crystal & space group & theory & remark & result \\
\hline
Ba3LaRu2O9 & P63/mmc & DFT-r2SCAN & - & computed least direct gap slope with log volume 2.44 eV; log moment slope with log volume 0.14; hydrostatic bulk modulus 116 GPa \\
Ac2N2Se & C2/c & r²SCAN shifted to the HSE06 gap & - & computed onset above band gap 0.39 eV; onset of direct absorption at 10 per μm 3.06 eV; direct absorption at 589 nm 1.5 per μm; efficiency of an ideal solar cell 0.5 μm thick by direct absorption 18.4 % \\
PtNi$_2$Co$_2$ & #12 & DFT-r2SCAN & - & permittivity at 633 nm (ε1) -11; permittivity at 633 nm (ε2) 26 \\
Pr4O4(AsO4)Br & P42/m & DFT-HSE06 & 4f levels left out & computed band gap 5.56 eV \\